Calculated properties

Crystal & Space group & System & Functional & Remark & Result \\
\hline
Sr₂NiH₅ & #107 & - & DFT (PBEsol) & - & electronic density of states near the Fermi level (within about 0.2 eV) 0.239 states/eV per atom; VRH shear modulus G 29.20 GPa; polycrystalline Young's modulus (Hill) 72.45 GPa; elastic constant C11 76.68 GPa; elastic constant C12 36.41 GPa; elastic constant C13 22.45 GPa \\
NbIr & - & (101)-cut slab, about 9 Å thick, with Ta for the outermost Nb & MGGAC & - & work function φ 4.8 eV \\
La2Zr2O7 & Fd-3m & Ti substituting for La, 1 in 8 & DD-r²SCANH & - & calculated maximum gap around the Fermi energy 3.626 eV; calculated ε(lowest unoccupied) − ε(highest occupied) 3.626 eV; total magnetization of the cell 1 μB; maximum local spin moment 0.848 μB \\
Ba₂MnO₄ & #139 & - & PBEsol+DMFT & not the ground state & largest long-lived d-shell local moment in the paramagnetic state 2.974 μB; largest instantaneous d-electron local moment 3.178 μB \\